Computed values

Calculations on (Ca, Hf) co-substituted perovskite SrTiO3 (1 Ca on Sr sites and 1 Hf on Ti sites per 8 formula units) (SG P1, 1 SQS cell, unstressed, pc axes a ≤ b ≤ c) with LDA (remark: not checked against measurements; the perovskite cell's tilts and polarity may come from its cation order) yield a mean bond angle at the anions that join octahedra of 164.9 degrees and a largest deviation of a cell angle from 90° of 0.1 degrees. With r2SCAN+rVV10, we obtain for Ca5Zr4O13 in the Ruddlesden-Popper structure (SG Cmc21, stress = 0, ideal RP axes a ≤ b) (remark: not checked against measurements) a mean bond angle at the anions that join octahedra of 145.3 degrees and a largest deviation of a cell angle from 90° of 1.9 degrees.